Computed values

Task: estimate the HSE06 ΔSCF on r2SCAN geometries result for a defect pair of Zn at the Ga position and B at the Ga position in zincblende GaAs (charge -1, atom: As with 1 B at 2.15 Å, 1 Zn at 2.47 Å and 2 Ga at 2.47 Å, 2.1 Å from the defect) (remark: such values missed their lab check; one k-point can split like atoms by about 0.3 eV).
Answer: As 3d core-level shift (CLS) referenced to the ideal bulk crystal -0.31 eV

Task: estimate the r2SCAN ΔSCF on HSE06 geometries result for an As atom (bonded to 1 O at 1.79 Å, 1 Ga at 2.56 Å and 1 In at 2.70 Å; bonded to the added O; 0.9 Å into the In0.5Ga0.5As from the interface) at an As dangling bond (backed by one As, one Ga and one In) with O in place of the As (charge 0; 1.5 Å into the In0.5Ga0.5As from the interface) in a stack of Al2O3 on the As-terminated In0.5Ga0.5As(001) surface (remark: atoms' shifts narrowly missed their lab check; one small model of the interface; the alloy is an ordered stand-in).
Answer: As 3d CLS vs. the mean BE in the defect-free In0.5Ga0.5As interior 0.42 eV